First-principles data

We ran harmonic transition-state theory on RPBE//rev-vdW-DF2 on the reaction SiH2I2* → SiHI2* + H* on Si-terminated PtSi(011) (axes b < a < c) precovered with 17.7 Pt per nm² (1.58 nm² cell) (remark: a pose with a barely broken bond is lower; an adsorbed state may be short-lived; the saddle is mainly another motion than the bond's breaking) and found that its log10(k_rev/s⁻¹) at 300 °C, per site at unit coverages is 1.8.
When HCOOH* → COOH* + H* on Ir(111) already carrying 7.8 × 10¹⁴ CO/cm² (in-plane cell area 1.03 nm²) is calculated with harmonic transition-state theory on RPBE//rev-vdW-DF2 (remark: the layer rearranges into a higher form than its reference, and a lower one may exist; the saddle is mainly another motion than the bond's breaking), the log10(k_rev/s⁻¹) at 300 °C, per site at unit coverages is 3.9.
We ran harmonic transition-state theory on r2SCAN+rVV10//rev-vdW-DF2 on the reaction WO2Cl2* + Si(CH3)3* → WO2Cl* + SiCl(CH3)3* on W(110) (remark: the same calculation in rev-vdW-DF2 missed its lab check on barriers; an earlier saddle may be higher) and found that its log10(k_rev/s⁻¹) at 300 °C, per site at unit coverages is 4.4.
When the reaction MoBr₄* + SiI₃* → MoBr₃* + SiBrI₃* on hexagonal MoSi₂(101̄1) with Si termination is calculated with harmonic transition-state theory on optB88-vdW//rev-vdW-DF2 (remark: the same calculation in rev-vdW-DF2 missed its lab check on barriers; the surface itself rearranges; close to its periodic image, so may depend on the cell's size; the path's real top is probably higher; only an estimate, as no saddle converged; further bonds break past the saddle), the log10(k_rev/s⁻¹) at 300 °C, per site at unit coverages is 11.1.
When the dissociation of adsorbed Rh(cod)(Cp) into adsorbed Rh(cyclo[CCHCHCHCH])(cod) and adsorbed H on Rh(111) (cod: 1,5-cyclooctadiene) is calculated with harmonic transition-state theory on optB88-vdW//rev-vdW-DF2 (remark: the same calculation in rev-vdW-DF2 missed its lab check on barriers; an adsorbate's ring lies on the surface, and has nearly left its metal), the log10(k_rev/s⁻¹) at 300 °C, per site at unit coverages is -7.4.
When the reaction SiHCl3* → SiHCl2* + Cl* on Co/Si-terminated CoSi(100) precovered with 3.4 CO per nm² (1.17 nm² cell) is calculated with harmonic transition-state theory on RPBE//rev-vdW-DF2 (remark: only an estimate, as no saddle converged), the log10(k_rev/s⁻¹) at 300 °C, per site at unit coverages is 7.8 and the common logarithm of the reaction probability per surface collision from the gas phase at 300 °C, layer blocking not included is -4.9.
When the reaction SiH₃Cl* → SiH₃* + Cl* on Ni/Si-terminated NiSi(111) precovered with 1.9 (Cp) per nm² (in-plane cell area 1.54 nm²) is calculated with harmonic transition-state theory on r2SCAN+rVV10//rev-vdW-DF2 (remark: the same calculation in rev-vdW-DF2 missed its lab check on clean surfaces' barriers), the log10(k_rev/s⁻¹) at 300 °C, per site at unit coverages is -2.2 and the common logarithm of the reaction probability per surface collision from the gas phase at 300 °C, layer blocking not included is -0.3.
We ran harmonic transition-state theory on r2SCAN+rVV10//rev-vdW-DF2 on the reaction NH* → H* + N* on Al/Ni-terminated NiAl(110) precovered with 7.5 Al(CH3) per nm² (0.94 nm² cell) (remark: the same calculation in rev-vdW-DF2 missed its lab check on clean surfaces' barriers; the barrier may be too high, as the path starts above the reactants' lowest state; the surface itself rearranges; the layer rearranges into a higher form than its reference, and a lower one may exist) and found that its log10(k_rev/s⁻¹) at 300 °C, per site at unit coverages is -6.8.
We ran harmonic transition-state theory on rev-vdW-DF2 on the reaction Hf(MeCp)2(NH2)* → Hf(MeCp)2(NH)* + H* on Hf/N-terminated HfN(100) (remark: this method missed its lab check on barriers; an adsorbate's ring lies on the surface, and has nearly left its metal) and found that its log10(k_rev/s⁻¹) at 300 °C, per site at unit coverages is -4.8.
When Ir(C₂H₄)(ads) → Ir(ads) + C₂H₄(ads) on IrAl(110), mixed Al/Ir termination, AlCl precoverage 5.9 nm⁻² (in-plane cell area 1.02 nm²) is calculated with harmonic transition-state theory on optB88-vdW//rev-vdW-DF2 (remark: the same calculation in rev-vdW-DF2 missed its lab check on clean surfaces' barriers; an adsorbed state may be short-lived; the layer rearranges into a higher form than its reference, and a lower one may exist; only an estimate, as no saddle converged), the log10(k_rev/s⁻¹) at 300 °C, per site at unit coverages is 0.0.
When WOF* → WF* + O* on Si-terminated tetragonal WSi₂(112) with 9.6 O/nm² preadsorbed (in-plane cell area 1.24 nm²) is calculated with harmonic transition-state theory on RPBE//rev-vdW-DF2 (remark: the surface itself rearranges; the layer rearranges into a lower form than its reference; an adsorbed state may be short-lived; the layer has a lower arrangement that the search missed; the barrier may be too high, as the path starts above the reactants' lowest state; the saddle has no imaginary mode on a rigid slab; the layer rearranges into a higher form than its reference, and a lower one may exist; the search may have missed a lower arrangement of the layer; may include a further rebuilding of the surface; the barrier may be too low, as DFT didn't follow the whole path), the log10(k_rev/s⁻¹) at 300 °C, per site at unit coverages is -3.8.
When the surface reaction SiH₂Cl₂_ad → SiHCl₂_ad + H_ad on Si-terminated Mo₃Si(110) in the presence of 8.9 coadsorbed Cl per nm² (in-plane cell area 1.35 nm²) is calculated with harmonic transition-state theory on r2SCAN+rVV10//rev-vdW-DF2 (remark: the same calculation in rev-vdW-DF2 missed its lab check on clean surfaces' barriers; the layer rearranges into a higher form than its reference, and a lower one may exist; the barrier may be too low, as DFT didn't follow the whole path), the log10(k_rev/s⁻¹) at 300 °C, per site at unit coverages is 1.9.
We ran harmonic transition-state theory on r2SCAN+rVV10//rev-vdW-DF2 on the reaction Mo(cyclo[CCHCHCHCH])(Cp)* → Mo(Cp)* + cyclo[CCHCHCHCH]* on Mo/N-terminated β-Mo2N(001) (remark: the same calculation in rev-vdW-DF2 missed its lab check on barriers; the saddle has no imaginary mode on a rigid slab; the barrier may be too low, as DFT didn't follow the whole path; the barrier may be far too high, as the path may not begin at the reactant's lowest pose) and found that its log10(k_rev/s⁻¹) at 300 °C, per site at unit coverages is 4.0.
When the elementary step MoCl₅* + SiH₃* → MoCl₄* + SiH₃Cl* on Si-terminated Mo₅Si₃(110) is calculated with harmonic transition-state theory on rev-vdW-DF2 (remark: this method missed its lab check on barriers; a bond is so stretched that an adsorbate may be little more than its pieces; a much lower path may exist; only an estimate, as no saddle converged; further bonds break past the saddle), the log10(k_rev/s⁻¹) at 300 °C, per site at unit coverages is -10.4.
When the reaction SiH3CH3* → SiH2CH3* + H* on Si-terminated CoSi2(111) precovered with 5.4 Co per nm² (1.12 nm² cell) is calculated with harmonic transition-state theory on RPBE//rev-vdW-DF2 (remark: the saddle has no imaginary mode on a rigid slab), the log10(k_rev/s⁻¹) at 300 °C, per site at unit coverages is 8.5 and the log10 of the reaction probability per incident gas molecule at 300 °C is 0.0.
When the Ti(CH₃)Cl₃* + SiH₃* → Ti(CH₃)Cl₂* + SiH₃Cl* step on the (0001) surface of Ti₅Si₃ with mixed Si/Ti termination is calculated with harmonic transition-state theory on RPBE//rev-vdW-DF2 (remark: the program warned about an electronic state; no saddle was found on the path), the log10(k_rev/s⁻¹) at 300 °C, per site at unit coverages is 0.4.
We ran harmonic transition-state theory on RPBE//rev-vdW-DF2 on SiF₃CH₃* → CH₃* + SiF₃* on the Si-terminated ZrSi₂(021) surface (c < a < b) and found that its log10(k_rev/s⁻¹) at 300 °C, per site at unit coverages is -7.6 and its log10 of the reaction probability per incident gas molecule at 300 °C is -21.3.
We ran harmonic transition-state theory on rev-vdW-DF2 on the reaction ScCp2* + AlH(CH3)2Cl* → ScHCp2* + Al(CH3)2Cl* on Al/Sc-terminated Al3Sc(111) (remark: this method missed its lab check on barriers; an adsorbate's ring lies on the surface, and has nearly left its metal; the saddle is only one stage's, and another may be higher; DFT didn't follow the whole path) and found that its log10(k_rev/s⁻¹) at 300 °C, per site at unit coverages is 2.6.
When the surface step H₂O₂* + O* → OOH* + OH* on an Mo(110) slab carrying 10.7 preadsorbed O atoms per nm² (in-plane cell area 1.12 nm²) is calculated with harmonic transition-state theory on RPBE//rev-vdW-DF2 (remark: a bond is so stretched that an adsorbate may be little more than its pieces; a pose with a barely broken bond is lower; includes a transfer of charge that depends on the cell, and is probably overstated; an adsorbed state may be short-lived; the layer has a lower arrangement that the search missed; the layer rearranges into a higher form than its reference, and a lower one may exist; only an estimate, as no saddle converged), the log10(k_rev/s⁻¹) at 300 °C, per site at unit coverages is 1.5.
When the reaction Ru(cymene)(chd)* + O* → Ru(cyclo[C(CH(CH3)2)CHCHC(CH2)CHCH])(chd)* + OH* on Ru(0001) (chd: 1,3-cyclohexadiene, cymene: p-cymene) is calculated with harmonic transition-state theory on optB88-vdW//rev-vdW-DF2 (remark: the same calculation in rev-vdW-DF2 missed its lab check on barriers; an adsorbate's ring lies on the surface, and has nearly left its metal), the log10(k_rev/s⁻¹) at 300 °C, per site at unit coverages is -15.8.
When the surface reaction CoCl₂(ads) → CoCl(ads) + Cl(ads) on Al/Co-terminated CoAl(110) initially covered with C₂H₅ at 5.5 per nm² (in-plane cell area 0.91 nm²) is calculated with harmonic transition-state theory on rev-vdW-DF2 (remark: this method missed its lab check on clean surfaces' barriers; the program warned about an electronic state; the layer rearranges into a higher form than its reference, and a lower one may exist; the saddle has no imaginary mode on a rigid slab; the search may have missed a lower arrangement of the layer), the log10(k_rev/s⁻¹) at 300 °C, per site at unit coverages is 3.1.
We ran harmonic transition-state theory on r2SCAN+rVV10//rev-vdW-DF2 on the elementary step Ni(acac)2* + O* → Ni(acac)* + CH₃C(O)₂CHC(CH₃)O* (acac = acetylacetonate) on Ni(111) (acac: acetylacetonate) (remark: the same calculation in rev-vdW-DF2 missed its lab check on barriers) and found that its log10(k_rev/s⁻¹) at 300 °C, per site at unit coverages is 9.4.
We ran harmonic transition-state theory on rev-vdW-DF2 on the reaction SiBrI3* → SiI3* + Br* on Si-terminated HfSi(210) (axes b < c < a) (remark: this method missed its lab check on barriers; an adsorbate has partly split; it probably has a faster way to split; a reactant or product has no intact minimum) and found that its log10(k_rev/s⁻¹) at 300 °C, per site at unit coverages is 7.6.
When COH(ads) → OH(ads) + C(ads) on the mixed Al/Cu-terminated θ-CuAl₂(101) surface is calculated with harmonic transition-state theory on RPBE//rev-vdW-DF2 (remark: the surface itself rearranges; a lower minimum than the products' lies just after the saddle), the log10(k_rev/s⁻¹) at 300 °C, per site at unit coverages is -3.2.